Computed values

Task: estimate the HSEsol result for ruthenium diselenide (Pnnm) (remark: doubtful: the step to a band edge, which was taken from another method's bands, may not hold here).
Answer: calculated band gap 1.31 eV
Experimentally, RuSe2 (Pa-3) has a band gap of 0.9 eV.

Q: What does DFT (PBEsol) give for barium sulfide (Fm-3m) (on the lattice of PbS) (remark: doubtful)?
A: The static dielectric constant is 12.6.
Experimentally, unstrained BaS (NaCl structure, Fm-3m) has a static permittivity of 9.1 (polycrystal, 298 K).

Task: estimate the DFT (PBE) result for Ga2Al2N3As (P3m1) (+2% uniaxial strain along [11-20]).
Answer: volume 13.7 Å³ per atom

Task: estimate the DFT (PBEsol) result for CeAuSn (P6_3mc) (+1% uniaxial strain along [0001]).
Answer: mean transverse strain -0.239 %

Task: estimate the hybrid DFT (HSE06) result for Al6N5P (Cm) (on the lattice of Ga6N5P).
Answer: calculated smallest direct gap 1.307 eV

Task: estimate the rev-vdW-DF2 result for GeBi2Sb2Se7 (P-3m1).
Answer: formation energy -0.31 eV per atom

Q: What does DFT (PBEsol) give for LiYAgP2 (Pmmm) (remark: without LO-TO splitting)?
A: The highest zone-center phonon frequency is 460 cm⁻¹.

Q: What does DFT (PBE) give for ScInN2 (R-3m)?
A: The hole mass (harmonic mean over directions) is 0.421 m_e.

Task: estimate the DFT (PBEsol) result for Zr3CN (R-3).
Answer: density of states within about 0.2 eV of the Fermi level 0.725 states/eV per atom

Task: estimate the DFT (PBE) result for IrCoAl2 (Fm-3m) (-1% uniaxial strain along [111]).
Answer: density of states within about 0.2 eV of the Fermi level 0.386 states/eV per atom and mean Fermi velocity 3.590 10⁵ m/s

Task: estimate the DFT (PBE) result for Hf2ZrTiO8 (Pmm2) (at 5 GPa) (remark: doubtful: the differences between the cells may be largely numerical noise or rounding).
Answer: hole mass (harmonic mean over directions) 1.195 m_e

Q: What does rSCAN give for B2NP (R3m)?
A: The mean electron effective mass is 0.40 electron masses.